- Hf2Ni2SiGe [#115]: DFT (PBE) mixing energy relative to HfNiSi and HfNiGe in the F-43m structure 0.217 meV atom⁻¹